Computed values

Formula & Space group & System & Method & Holes' conductivity mass on HSE06's bands [mₑ] \\
\hline
half-Heusler LuNiSb & F-43m & carriers: holes & a thermal average over PBEsol's bands (fitted to HSE06's, with spin-orbit coupling) & 0.304 \\